Simulation summary

H:Si₀.₅Ge₀.₅(100)-(2×1) with both atoms of every dimer singly H-terminated, O atom (bonded to 2 Si of the surface) of reacted O3 (split into O (on Si) and O2 (on Ge and Si)), areal coverage of 0.82 per square nanometer; r2SCAN+rVV10 (remark: one random arrangement of the alloy; other products may be lower); shortest bond length O-Si (to the surface): 1.63 Å; longest bond length O-Si (to the surface): 1.66 Å; height above the adsorbate-free surface's top heavy atom: -0.2 Å
Al substituting for Ga at the 180° domain wall on (101̄0) in wurtzite GaN, inversion boundary IDB* with zigzag structure, defect with q = 0, periodic wall area 99 Å² per defect, wall moved without bending; LDA on r2SCAN+rVV10 geometries (remark: not checked against measurements); barrier for the wall to step through the defect (easier direction): 3.504 eV; barrier for the wall to step through the defect (harder direction): 3.520 eV; highest overall climb for the wall to pass the defect (easier direction): 3.511 eV; highest overall climb for the wall to pass the defect (harder direction): 3.520 eV; barrier for the same area of wall without the defect: 3.459 eV
reaction Al(N(CH3)2)2(EtCp)* → Al(N(CH3)2)2* + (EtCp)* on Al/Ni-terminated NiAl(110); RPBE//rev-vdW-DF2 (remark: an earlier saddle may be higher); activation barrier from the adsorbed reactant: 0.71 eV; energy of the transition state relative to the gas-phase reactant: 0.39 eV
amorphous In-Ga-Zn oxide (In:Ga:Zn = 1:1:4), Zn atom (bonded to 4 O at 1.91 to 2.03 Å), defect-free, quenched sample 2; r2SCAN with semicore states (remark: such values missed their lab check; a learned potential made the glass); quadrupole coupling C_Q of ⁶⁷Zn: -21.1 MHz
amorphous SiO₂ surface with a coverage of 4.1 OH/nm², etch step (*O)3SiF + CF2(g) → (*O)2SiF-CF2-*O (CF2 inserting into the Si-O back bond), at a site with one Si that starts bonded to F at 1.56, O at 1.61, O at 1.62 and O at 1.63 Å, whose 1.61 Å bond breaks, 1.45 nm² cell; transition-state theory on r2SCAN+rVV10 (remark: this method missed its lab check on barriers; one patch of a glass that a learned potential made; one site of one small amorphous model; the surface is metastable, as it has a lower form); log10 of the rate of crossing the barrier in s⁻¹ (from the gas at 1 Torr, per free site, 25 °C): -2.1; log10 of the rate of crossing the barrier in s⁻¹ (from the gas at 1 Torr, per free site, 250 °C): -1.0; log10 of the rate of crossing the barrier in s⁻¹ (from the gas at 1 Torr, per free site, 600 °C): -0.2; log10 of the rate constant of crossing the barrier in s⁻¹ (from the adsorbed state, 25 °C): 1.3; log10 of the rate constant of crossing the barrier in s⁻¹ (from the adsorbed state, 250 °C): 5.4; log10 of the rate constant of crossing the barrier in s⁻¹ (from the adsorbed state, 600 °C): 7.5
reaction Mo((CH3)3CN)2Cl2(g) + 9 H2O2(g) → Mo(s) + 2 CH3CN(g) + 4 CO(g) + 2 HCl(g) + 14 H2O(g); r2SCAN+rVV10//rev-vdW-DF2 (remark: this method missed its lab check, putting depositions too far uphill); electronic reaction energy: -18.94 eV; reaction free energy with each gas at 1 bar (200 °C): -28.30 eV; reaction free energy with each gas at 1 bar (300 °C): -30.07 eV; reaction free energy with each gas at 1 bar (400 °C): -31.81 eV
the gas-phase reaction SiCl3(CH2CH2CH3) + Si(OH)(CH3)(OSiH3)2 → Si(CH3)(OSiH3)2(OSiCl2(CH2CH2CH3)) + HCl, second reactant: a molecular model of a silanol beside a methyl; surface modeled: a low-k organosilicate; r2SCAN-D4//ωB97X-D3(BJ) (remark: not checked against measurements); reaction enthalpy at 298 K: -43.3 kJ/mol
surface reaction Co(PF₃)₄_ads → Co(PF₃)₃_ads + PF₃_ads at the Co/Si-terminated (100) surface of CoSi; rev-vdW-DF2 (remark: this method missed its lab check; the path may rise further; only an estimate, as no saddle converged); activation barrier from the adsorbed reactant: 0.22 eV
polar orthorhombic (Pca2_1) Hf₀.₅Zr₀.₅O₂, Gd on 12.5% of cation sites, Ti on 6.25% of cation sites, compensating O vacancies on 3.12% of O sites, zero stress, one Hf₁₃Zr₁₃Gd₄Ti₂O₆₂ SQS supercell, coherent switching, oxygen moving across the cation planes, Pbcm pathway; GGA-PBEsol (remark: the same calculation in r2SCAN+rVV10 missed its lab check; the polar phase is strongly distorted; real films switch at far lower fields); intrinsic coercive field from the path's steepest slope (forward): 15.7 MV/cm; intrinsic coercive field from the path's steepest slope (backward): 22.2 MV/cm
C15 SrPd₂, DFT-r2SCAN optimised crystal structure; GGA-PBEsol; mean Fermi velocity: 4.33 ×10⁵ m/s
InGaZnO₄ with an amorphous structure, O atom (bonded to 3 In and 1 Zn; 2.76 Å from the defect) at an O vacancy (charge +2; the missing O was bonded to 1 In and 2 Zn; nearest metals In at 2.2 Å, Zn at 2.4 Å, Zn at 2.5 Å, Ga at 2.7 Å and Ga at 2.8 Å); r²SCAN (remark: such values missed their lab check; a learned potential made the glass); quadrupole coupling C_Q of ¹⁷O: 3.25 MHz; field-gradient asymmetry η: 0.61
rutile TiO2 with 1 Al for Ti and 1 interstitial H in 8 formula units, lowest arrangement found, (101) film clamped to the lattice of SnO2, space group P1, the ideal rutile cell's axes; r2SCAN+rVV10 (remark: not checked against measurements; for one orientation of the dopants); lattice constant a: 4.810 Å; lattice constant b: 4.687 Å; lattice constant c: 2.918 Å; volume per formula unit: 32.83 Å³; largest deviation of a cell angle from 90°: 3.5 degrees
hafnia (space group #29), Hf vacancy defect (VHf), -1 charge state, S = 1/2, symmetry close to C1; r2SCAN on HSE06 geometries (remark: the state is in doubt; the electron may be partly the host's own); net spin on all the Hf atoms: 0.00 electrons; net spin on all the O atoms: 1.00 electrons
the gas-phase dissociative ionization e⁻ + GeH2(NMe3) → GeH(NMe3) + H⁺ + 2 e⁻; CCSD(T)//ωB97X-D3(BJ) (remark: not checked against measurements); thermochemical threshold energy at 0 K: 16.65 eV
gas-phase dissociation La(iPrCp)⁺ (rearranged) → La⁺ + iPrCp; ωB97M-V//ωB97X-D3(BJ) (remark: not checked against measurements; an atom's spin-orbit lowering may be too small); dissociation energy at 0 K: 4.97 eV
Ir(acac)3 adsorbed on Ir(111), acac: acetylacetonate; detailed balance with unit sticking on optB88-vdW//rev-vdW-DF2 (remark: the same calculation in rev-vdW-DF2 missed its lab check on binding energies); log10 of the desorption rate constant in s⁻¹ (200 °C): -1.2; log10 of the desorption rate constant in s⁻¹ (300 °C): 3.0; log10 of the desorption rate constant in s⁻¹ (400 °C): 5.9
fluorine interstitial (F_i) in amorphous Ga-Zn oxide with Ga:Zn = 1:2, charge state -1, fluoride ion, F–Zn bond lengths 2.03 and 2.16 Å; r²SCAN (remark: a learned potential made the glass); highest harmonic wavenumber of the defect's atoms, with the host held: 335 cm-1; Bader charge of that F: -0.81 e
anatase titanium dioxide (space group #141), F-H pair (F_O–Hᵢ), charge +2, atom: F with 3 Ti at 2.07 to 2.22 Å and 2 O at 2.48 Å, part of the defect; r2SCAN ΔSCF (remark: such values missed their lab check, which had only other elements); core-level F 1s binding-energy shift (relative to F on O's site at charge +1): 0.02 eV; initial-state part of the F 1s shift (relative to F on O's site at charge +1): 0.03 eV; final-state (screening) part of the F 1s shift (relative to F on O's site at charge +1): -0.01 eV
gaseous CuF(NH2)⁺, triplet, cation of: amidofluorocopper; B2GP-PLYP-D3(BJ)//ωB97X-D3(BJ) (remark: the singlet is spin-contaminated, so the true gap is probably about twice this; a ground state's spin is unsure); electronic energy of the singlet relative to the triplet: 0.03 eV
cubic yttria (space group #206), F atom occupying an O lattice site (FO), charge -1, atom: Y with 5 O at 2.25 to 2.35 Å and 1 F at 2.32 Å, 2.2 Å from the defect; PBEsol ΔSCF on r2SCAN geometries (remark: such values missed their lab check, which had only other elements); core-level Y 3d binding-energy shift (relative to the same site in the perfect crystal): -0.42 eV; core-level Y 3d binding-energy shift (relative to the mean over Y's sites in the perfect crystal): -0.45 eV
wurtzite GaN with 16.7% Sb on the cation sublattice, zero stress, one Ga₄₀Sb₈N₄₈ special quasirandom structure (SQS), single-domain; r2SCAN+rVV10 (remark: the gap is narrow, which makes responses unsure); clamped-ion piezoelectric constant e33: -0.99 C/m²; internal-strain part of the piezoelectric constant e33: 1.18 C/m²; clamped-ion elastic constant C33: 395 GPa
Br* + H₂O* → OH* + HBr* on Si-terminated tetragonal MoSi₂(112); RPBE//rev-vdW-DF2 (remark: not checked against measurements); reaction energy (each species adsorbed separately): 0.37 eV
Pca2_1 ZrO₂:Si (6.25% of cation sites) with the dopants placed in successive adjacent cation planes perpendicular to the polar phase's c axis, Zr₃₀Si₂O₆₄ simulation cell under stress-free conditions, homogeneous 180° switching with the roles of the ferroelectric and spacer layers reversed; HSE06 on r2SCAN+rVV10 geometries (remark: not checked against measurements); switching barrier: 9.9 meV per formula unit
5-layer stack of BN in Ab Bc Ca Bc Ab stacking, sites labeled bottom to top, uppercase for anions and lowercase for cations; LDA (remark: not checked against measurements; the LDA lacks long-range dispersion); interlayer binding energy (per interface): 10.28 meV/Å²